formula  space group  system  measured  theory  remark  result
rhombohedral InAlO3  R3c, #161  +0.5% biaxial strain in the (11-20) plane  -  DFT-PBEsol  -  volume 10.3 Å³ per atom
tetragonal Rb2CsScF6  I4/m, #87  -2.4% biaxial strain in the (110) plane  -  DFT-PBEsol  doubtful  hole effective mass (harmonic mean over directions) 3.580 mₑ
hexagonal AgSn  P6_3/mmc, #194  -  -  DFT (LDA)  -  volume 22.0 Å³ per atom
trigonal SnPtS2Se2  P-3m1, #164  -  -  DFT-PBE  -  electronic density of states near the Fermi level (within about 0.2 eV) 0.118 states/eV per atom
trigonal Cd3Mg3S5Te  P3m1, #156  -  -  PET-OMat-S (machine-learned potential)  -  E_f -0.96 eV/atom
hexagonal GdCo3B2  P6/mmm, #191  -  a = 5.056 Å (298 K)  DFT-PBEsol  -  cell length a 4.973 Å; c-axis length 2.965 Å; density ρ 9.298 g/cm3; ⟨dNN⟩ 2.198 Å; smallest first-neighbour distance of boron 2.064 Å; maximum distance from B to its first-shell neighbors 2.064 Å
trigonal ordered InTe0.25Se0.25S0.5  P3m1, #156  -  -  r²SCAN+D3(BJ)  -  incompressibility 27 GPa
HfTi3Si8  C222  -3.6% biaxial strain in the (001) plane, other dimensions held  -  PET-MAD-S 1.6 (machine-learned potential)  -  strain energy per atom 52.12 meV/atom; half-trace of the in-plane stress tensor (compression negative) -17.84 GPa